one N2 molecule on free-standing monolayer 1H-MoS2 with one Mo vacancy, chemisorbed
functional: r2SCAN+rVV10
remark: one such state, which may not be the lowest
N-N bond length in the molecule: 1.246 Å
maximum displacement of the membrane atoms: 0.48 Å
net spin moment: 0.00 μ_B